Task: estimate the r2SCAN result for YRh3Ge2 (P63/mmc).
Answer: states at the Fermi level per eV per atom of its element (Y 4d) 0.36, states at the Fermi level per eV per atom of its element (Rh 4d) 0.31, states at the Fermi level per eV per atom of its element (Ge 4s) 0.031 and states at the Fermi level per eV per atom of its element (Ge 4p) 0.27